Computed values

Calculations on molybdenum iron boride in P4/mbm, tetragonal (+2.4% biaxial strain parallel to (110), zero out-of-plane strain) with SevenNet-l3i5 (machine-learned potential) yield an E_strained − E_unstrained of 25.73 meV per atom and a ⟨σ∥⟩ (tension positive) of 15.28 GPa.
Calculations on KTl3I4 (potassium thallium iodide) in Cmmm, orthorhombic with DFT-HSE06 yield a ΔHf of -1.0 eV/atom.
With GFN1-xTB (tight binding), we obtain for elemental tin in Fm-3m, cubic a Debye temperature derived from elastic moduli of 346.9 K. In the lab, Sn (phase not stated) shows a Debye temperature of 200 K (low-temperature limit).
Calculations on SrCuSBr in P4/nmm, tetragonal with DFT-HSE06 yield a ΔHf of -1.3 eV/atom.
With HSE06+D3, we obtain for C4H12Br4FeAs in F-43m, cubic a direction-averaged hole mass mh (harmonic mean) of 1.569 m_e and a largest on-site spin moment of 3.949 μB.
Calculations on YRu3Ni2 intermetallic in P6/mmm, hexagonal with PET-OMat-S (machine-learned potential) yield a ΔHf of -0.1 eV/atom.
With DFT-r2SCAN, we obtain for InAsS4 in I-4 a min. optical phonon freq. at Γ (imag. as negative) of 76.52 1/cm.
Calculations on Ca3CuN2O in P4/mmm, tetragonal (+3% strain applied along the [001] axis) with HSE12s yield a calculated bandgap of 0.0 eV.
With LDA+U, we obtain for CaCr2S4 (calcium chromium sulfide) in P2/m, monoclinic (120° spiral magnetic order) a largest on-site spin moment of 2.870 μB and a relative energy (ferromagnetic start = 0) of -0.377 meV per Cr atom.
Calculations on Zn3P2O8 in P-1, triclinic (-2.25% strain applied along the [010] axis) with r²SCAN+D4 yield a direction-averaged hole mass mh (harmonic mean) of 1.699 m_e, an E_strained − E_unstrained of 1.316 meV per atom and an axial stress under uniaxial loading (tensile positive) of -1.673 GPa.
Calculations on Sc4CoCu3 intermetallic in P4/mmm, tetragonal with PBEsol+DMFT yield a largest long-lived d-shell local moment in the paramagnetic state of 0.312 μB, a largest instantaneous d-electron local moment of 1.424 μB and a ratio of the quasiparticle effective mass to the band mass of 1.193.
Calculations on Pd6SbTe2 in I4mm, tetragonal ((001) plane strained biaxially by +0.5%) with DFT-r2SCAN yield an electronic DOS in a window of about ±0.2 eV centered on the Fermi energy of 0.473 states/eV per atom, an E_strained − E_unstrained of 0.185 meV per atom and a ⟨σ∥⟩ (tension positive) of 0.457 GPa.
With DFT-HSE06, we obtain for ordered TaNiAl0.5In0.5 in P-4m2, tetragonal an incompressibility of 168 GPa.
Calculations on Cr4InTe8 (chromium indium telluride) in F-43m, cubic (↑↑↓↓ spin order) with WC yield an electronic DOS in a window of about ±0.4 eV centered on the Fermi energy of 0.438 states/eV per atom, a largest on-site spin moment of 2.750 μB and a relative energy (ferromagnetic start = 0) of 71.53 meV per Cr atom.
With DFT-PBEsol, we obtain for Ru2VO6 (ruthenium vanadium oxide) in P42/mnm, tetragonal a V/N of 10 A^3/atom.
Calculations on NbTi2SSe5 in P3m1, trigonal with DFT-r2SCAN yield an electronic DOS in a window of about ±0.2 eV centered on the Fermi energy of 0.393 states/eV per atom.